When Cs3TlF4 (R3m) is calculated with rev-vdW-DF2 (remark: doubtful: it includes the strain energy of another functional's geometry), the formation energy per atom is -2.57 eV per atom.
When NaPd3B (P6/mmm) is calculated with HSE06, the formation energy per atom is -0.43 eV per atom.
When Ag3AuS2 (R-3m) is calculated with PBEsol, the formation energy per atom is 0.02 eV per atom.
When FrPdH2 (Cmcm) is calculated with r2SCAN, the formation energy per atom is -0.30 eV per atom.
We ran SCAN on RbZnP (P63/mmc) and found that its formation energy per atom is -0.52 eV per atom.
We ran LDA on ordered Ag2TiSTe1.5Se0.5 (P1) and found that its formation energy per atom is -0.46 eV per atom.
We ran PBEsol on TlInTeS4 (I-4) and found that its formation energy per atom is -0.23 eV per atom.
When K2NiF4-type Rb2ZnF4 (I4/mmm) is calculated with PBEsol, the formation energy per atom is -2.60 eV per atom.
When In3Ga3P4As2 (P3m1) is calculated with SCAN (remark: doubtful: it includes the strain energy of another functional's geometry), the formation energy per atom is -0.33 eV per atom.
When GaBNP (Pmc21) is calculated with PBEsol, the formation energy per atom is -0.36 eV per atom.
When fluorite-type SnO2 (Fm-3m) is calculated with LDA, the formation energy per atom is -1.92 eV per atom. When SnO2 (tetragonal, P42/mnm) is measured, the formation enthalpy is -580.7 kJ/mol, or -2.006 eV/atom (298 K).
We ran SCAN+rVV10 on CoMn (Pm-3m) and found that its formation energy per atom is -0.14 eV per atom.
When Y2Pt3PdSi2 (P3m1) is calculated with PBEsol, the formation energy per atom is -1.06 eV per atom.
When CoPtGeSi (Pmc21) is calculated with rMS-RPBEl (remark: doubtful: it includes the strain energy of another functional's geometry), the formation energy per atom is -0.51 eV per atom.
We ran optB88-vdW on LaIrIn2 (Cmcm) and found that its formation energy per atom is -0.55 eV per atom.
We ran r2SCAN+rVV10 on YNi2Ga4 (I4/mmm) and found that its formation energy per atom is -0.36 eV per atom.